Ni7Ir3Si4 (C2/m) was studied in r2SCAN, where its unscreened Drude plasma energy equals 3.25 eV, its lowest unscreened intraband plasma energy over electric-field directions equals 2.25 eV, its lowest bulk plasmon energy equals 21.54 eV, its −ε1/ε2 at 633 nm equals 0.04, its solar absorptance αs (opaque) equals 42 % and its visible light transmittance of a 10 nm film equals 22 %.

FePt4Ag (P4/mmm) was studied in r2SCAN, where its unscreened Drude plasma energy equals 6.88 eV, its lowest unscreened intraband plasma energy over electric-field directions equals 4.25 eV, its −ε1/ε2 at 633 nm equals 0.58, its solar absorptance αs (opaque) equals 28 %, its visible light transmittance of a 10 nm film equals 18 % and its width of the hyperbolic frequency range equals 0.00 eV.

Within r2SCAN, Ba2Au3In4Sb (P-4m2) is found to have an unscreened Drude plasma energy of 3.17 eV, a lowest unscreened intraband plasma energy over electric-field directions of 1.56 eV, a lowest bulk plasmon energy of 10.37 eV, a −ε1/ε2 at 633 nm of 0.16, a solar absorptance αs (opaque) of 39 % and a visible light transmittance of a 10 nm film of 27 %.

Within r2SCAN, Ca2Pd3AgAl4 (P-4m2) is found to have an unscreened Drude plasma energy of 5.22 eV, a lowest unscreened intraband plasma energy over electric-field directions of 4.37 eV, a lowest bulk plasmon energy of 11.97 eV, a −ε1/ε2 at 633 nm of 1.5, a solar absorptance αs (opaque) of 23 % and a visible light transmittance of a 10 nm film of 39 %.

La2Ni3As (Fmmm) was studied in r2SCAN, where its unscreened Drude plasma energy equals 2.25 eV, its lowest unscreened intraband plasma energy over electric-field directions equals 2.01 eV, its lowest bulk plasmon energy equals 13.04 eV, its −ε1/ε2 at 633 nm equals 0.30, its solar absorptance αs (opaque) equals 42 % and its visible light transmittance of a 10 nm film equals 27 %.

Zr2NbRu5B2 (P4/mbm) was studied in r2SCAN, where its unscreened Drude plasma energy equals 2.87 eV, its lowest unscreened intraband plasma energy over electric-field directions equals 2.82 eV, its lowest bulk plasmon energy equals 23.40 eV, its solar absorptance αs (opaque) equals 46 %, its visible light transmittance of a 10 nm film equals 13 % and its width of the hyperbolic frequency range equals 0.00 eV.

Within r2SCAN, Zr6RuTe2 (P-62m) is found to have an unscreened Drude plasma energy of 3.52 eV, a lowest unscreened intraband plasma energy over electric-field directions of 2.14 eV, a lowest bulk plasmon energy of 17.97 eV, a solar absorptance αs (opaque) of 42 %, a visible light transmittance of a 10 nm film of 21 % and a width of the hyperbolic frequency range of 0.00 eV.

Within r2SCAN, Nb3B2S (P63/mmc) is found to have an unscreened Drude plasma energy of 4.28 eV, a lowest unscreened intraband plasma energy over electric-field directions of 4.12 eV, a lowest bulk plasmon energy of 22.23 eV, a solar absorptance αs (opaque) of 45 %, a visible light transmittance of a 10 nm film of 25 % and a width of the hyperbolic frequency range of 0.00 eV.

Within r2SCAN, Zr4TiBi (C2/c) is found to have an unscreened Drude plasma energy of 1.95 eV, a lowest unscreened intraband plasma energy over electric-field directions of 1.50 eV, a lowest bulk plasmon energy of 16.47 eV, a −ε1/ε2 at 633 nm of 0.01, a solar absorptance αs (opaque) of 41 % and a visible light transmittance of a 10 nm film of 21 %.

CaIrIn (P-62m) was studied in r2SCAN, where its unscreened Drude plasma energy equals 3.75 eV, its lowest unscreened intraband plasma energy over electric-field directions equals 3.42 eV, its lowest bulk plasmon energy equals 5.01 eV, its −ε1/ε2 at 633 nm equals 0.08, its solar absorptance αs (opaque) equals 39 % and its visible light transmittance of a 10 nm film equals 20 %.

Mg5IrAu (P4/mmm) was studied in r2SCAN, where its unscreened Drude plasma energy equals 5.77 eV, its lowest unscreened intraband plasma energy over electric-field directions equals 5.31 eV, its lowest bulk plasmon energy equals 12.56 eV, its −ε1/ε2 at 633 nm equals 0.83, its solar absorptance αs (opaque) equals 31 % and its visible light transmittance of a 10 nm film equals 31 %.

Within r2SCAN, Sc2HfGa6 (P6/mmm) is found to have an unscreened Drude plasma energy of 4.73 eV, a lowest unscreened intraband plasma energy over electric-field directions of 3.75 eV, a lowest bulk plasmon energy of 15.52 eV, a solar absorptance αs (opaque) of 42 %, a visible light transmittance of a 10 nm film of 20 % and a width of the hyperbolic frequency range of 0.00 eV.

BaCaLa2Ir (P4/mmm) was studied in r2SCAN, where its unscreened Drude plasma energy equals 2.62 eV, its lowest bulk plasmon energy equals 9.60 eV, its −ε1/ε2 at 633 nm equals 0.06, its solar absorptance αs (opaque) equals 46 %, its visible light transmittance of a 10 nm film equals 30 % and its width of the hyperbolic frequency range equals 0.00 eV.

LaGa4 (Imma) was studied in r2SCAN, where its unscreened Drude plasma energy equals 4.70 eV, its lowest unscreened intraband plasma energy over electric-field directions equals 4.18 eV, its lowest bulk plasmon energy equals 13.44 eV, its −ε1/ε2 at 633 nm equals 0.63, its solar absorptance αs (opaque) equals 27 % and its visible light transmittance of a 10 nm film equals 15 %.

Ti3AsN2 (P63/mmc) was studied in r2SCAN, where its unscreened Drude plasma energy equals 4.52 eV, its lowest unscreened intraband plasma energy over electric-field directions equals 4.26 eV, its lowest bulk plasmon energy equals 16.61 eV, its −ε1/ε2 at 633 nm equals 0.69, its solar absorptance αs (opaque) equals 33 % and its visible light transmittance of a 10 nm film equals 26 %.

Co3Ir (P-6m2) was studied in r2SCAN, where its unscreened Drude plasma energy equals 6.28 eV, its lowest unscreened intraband plasma energy over electric-field directions equals 5.52 eV, its lowest bulk plasmon energy equals 23.72 eV, its −ε1/ε2 at 633 nm equals 0.28, its solar absorptance αs (opaque) equals 31 % and its visible light transmittance of a 10 nm film equals 12 %.

Within r2SCAN, FeCo2Al4 (I4/mmm) is found to have an unscreened Drude plasma energy of 3.07 eV, a lowest unscreened intraband plasma energy over electric-field directions of 2.79 eV, a lowest bulk plasmon energy of 18.36 eV, a −ε1/ε2 at 633 nm of 0.33, a solar absorptance αs (opaque) of 43 % and a visible light transmittance of a 10 nm film of 31 %.

Hf2Au8Al (Immm) was studied in r2SCAN, where its unscreened Drude plasma energy equals 4.46 eV, its lowest unscreened intraband plasma energy over electric-field directions equals 2.71 eV, its lowest bulk plasmon energy equals 12.23 eV, its −ε1/ε2 at 633 nm equals 0.16, its solar absorptance αs (opaque) equals 40 % and its visible light transmittance of a 10 nm film equals 22 %.

Within r2SCAN, NbPt8Ga2 (C2/m) is found to have an unscreened Drude plasma energy of 3.05 eV, a lowest unscreened intraband plasma energy over electric-field directions of 2.81 eV, a solar absorptance αs (opaque) of 40 %, a visible light transmittance of a 10 nm film of 13 %, a width of the hyperbolic frequency range of 0.00 eV and an average interband ε₂ between 800 and 2500 nm of 42.

Within r2SCAN, Zr4BiSbP2 (P-6m2) is found to have an unscreened Drude plasma energy of 2.40 eV, a lowest unscreened intraband plasma energy over electric-field directions of 2.12 eV, a lowest bulk plasmon energy of 17.80 eV, a solar absorptance αs (opaque) of 48 %, a visible light transmittance of a 10 nm film of 26 % and a width of the hyperbolic frequency range of 0.00 eV.

Within r2SCAN, Pd8As (I4/mmm) is found to have an unscreened Drude plasma energy of 4.69 eV, a lowest unscreened intraband plasma energy over electric-field directions of 4.54 eV, a −ε1/ε2 at 633 nm of 0.77, a solar absorptance αs (opaque) of 28 %, a visible light transmittance of a 10 nm film of 22 % and a width of the hyperbolic frequency range of 0.00 eV.

Rh3In3Sn (R-3m) was studied in r2SCAN, where its unscreened Drude plasma energy equals 4.60 eV, its lowest unscreened intraband plasma energy over electric-field directions equals 4.42 eV, its lowest bulk plasmon energy equals 12.53 eV, its −ε1/ε2 at 633 nm equals 0.25, its solar absorptance αs (opaque) equals 41 % and its visible light transmittance of a 10 nm film equals 35 %.

WRh3Ir2 (Pmmn) was studied in r2SCAN, where its unscreened Drude plasma energy equals 4.04 eV, its lowest unscreened intraband plasma energy over electric-field directions equals 3.29 eV, its −ε1/ε2 at 633 nm equals 0.14, its solar absorptance αs (opaque) equals 30 %, its visible light transmittance of a 10 nm film equals 10 % and its width of the hyperbolic frequency range equals 0.00 eV.

Ca2Pt6GeP (Pmmn) was studied in r2SCAN, where its unscreened Drude plasma energy equals 3.52 eV, its lowest unscreened intraband plasma energy over electric-field directions equals 3.15 eV, its lowest bulk plasmon energy equals 11.59 eV, its solar absorptance αs (opaque) equals 40 %, its visible light transmittance of a 10 nm film equals 26 % and its width of the hyperbolic frequency range equals 0.00 eV.